Calculated properties

Al(N(CH3)2)3* → Al(N(CH3)2)2* + N(CH3)2* on the Al-terminated (100) surface of RuAl with 22.3 Ru/nm² preadsorbed, surface cell area 1.61 nm²
functional: rev-vdW-DF2
remark: the program warned about an electronic state; the search may have missed a lower arrangement of the layer
TS Al···N distance (bond cleavage): 2.66 Å
imaginary frequency of the transition state (magnitude, rigid slab): 211 cm^-1
transition-state net Bader charge of the adsorbate: 0.32 e
zero-point energy contribution to the forward activation barrier: -0.05 eV

reaction Al(CH3CH(CH2)CH3)2(iPr-amd)* → Al(CH3CH(CH2)CH3)2* + iPr-amd* on Al-terminated NiAl(100), iPr-amd: N,N'-diisopropylacetamidinate
functional: rev-vdW-DF2
TS Al···N distance (bond cleavage): 2.94 Å
imaginary frequency of the transition state (magnitude, rigid slab): 79 cm^-1
zero-point energy contribution to the forward activation barrier: -0.05 eV